Simulation summary

DFT-r2SCAN gives Al2N (space group P3) a density of 2.99 g/cm³, an energy above competing phases of 89 meV/atom, a cohesive energy of 4.99 eV/atom and a states at Fermi level of 0.16 per eV per atom. r²SCAN+rVV10 predicts that Ag2MnSe3S (space group P21/m) has a density of 6.26 g/cm³, an energy above competing phases of 133 meV/atom, a cohesive energy of 3.25 eV/atom and a states at Fermi level of 0.24 per eV per atom. r²SCAN+rVV10 predicts that LaY2P3 (space group C2/m) has a density of 4.66 g/cm³ and an energy above competing phases of 19 meV/atom. r²SCAN+rVV10 gives InBS3 (space group P-1) a density of 3.78 g/cm³, an energy above competing phases of 20 meV/atom and a cohesive energy of 4.24 eV/atom. r²SCAN+rVV10 gives Y2PtP2S (space group P-1) a density of 6.56 g/cm³, an energy above competing phases of 95 meV/atom, a cohesive energy of 5.80 eV/atom and a states at Fermi level of 0.21 per eV per atom. r²SCAN+rVV10 gives YSc3Te6 (space group Pm) a density of 5.25 g/cm³ and a cohesive energy of 4.66 eV/atom. DFT-r2SCAN gives ScAlSiO5 (space group P-1) a density of 3.29 g/cm³, an energy above competing phases of 53 meV/atom and a cohesive energy of 6.66 eV/atom. DFT-r2SCAN predicts that ordered Mg0.5Zn1.5Al2O5 (space group Pmc21) (no spin) has a density of 4.60 g/cm³ and a cohesive energy of 5.41 eV/atom. DFT-r2SCAN predicts that La2AlO4 (space group I4/mmm) has a density of 6.85 g/cm³, an energy above competing phases of 105 meV/atom, a cohesive energy of 6.65 eV/atom and a states at Fermi level of 0.27 per eV per atom. r²SCAN+rVV10 predicts that IrTaO5 (space group P21/c) has a density of 9.64 g/cm³, an energy above competing phases of 68 meV/atom, a cohesive energy of 6.24 eV/atom and a states at Fermi level of 0.25 per eV per atom. DFT-r2SCAN gives Gd2Mo3O12 (space group Pba2) a density of 4.53 g/cm³, an energy above competing phases of 9 meV/atom and a cohesive energy of 6.16 eV/atom. As measured, Gd2Mo3O12 (phase not stated) has a density of 4.58 g/cm³ (single crystal). DFT-r2SCAN gives ScNbO3 (space group Pca21) a density of 5.21 g/cm³, an energy above competing phases of 20 meV/atom and a cohesive energy of 7.03 eV/atom.